DFT results

Mo3IrCuAl3 [No. 156] ((0001) biaxial strain, ε = +2%) was studied in PET-MAD-S 1.6 (machine-learned potential), where its strain energy per atom equals 11.86 meV/atom and its direction-averaged in-plane stress σ_ip (positive for tension) equals 5.874 GPa.